First-principles data

We ran r2SCAN on an extra H atom in amorphous Ti35Si22N43 (mean over cells, at the most stable site) (remark: a learned potential made the glass) and found that its distance from H to the nearest host atom is 1.85 Å and its coordination number of H is 2.7.
When an extra H atom in amorphous WN (mean over cells, at the highest saddle of the easiest endless path) is calculated with r2SCAN (remark: a learned potential made the glass), the distance from H to the nearest host atom is 1.48 Å and the coordination number of H is 4.
When an extra H atom in amorphous MoN (mean over cells, at the most stable site) is calculated with r2SCAN (remark: a learned potential made the glass), the distance from H to the nearest host atom is 1.30 Å and the coordination number of H is 2.
We ran r2SCAN on an added hydrogen atom in amorphous Ir45Ta55 (mean over cells, at the highest saddle of the easiest endless path) (remark: a learned potential made the glass) and found that its distance from H to the nearest host atom is 1.73 Å and its coordination number of H is 3.
We ran r2SCAN on an added hydrogen atom in amorphous Ti35Al15N50 (ground-state site, average across supercells) (remark: a learned potential made the glass) and found that its distance from H to the nearest host atom is 1.81 Å and its coordination number of H is 3.3.
When an added hydrogen atom in amorphous Ta4N5 (ground-state site, average across supercells) is calculated with r2SCAN (remark: a learned potential made the glass), the distance from H to the nearest host atom is 1.64 Å and the coordination number of H is 2.7.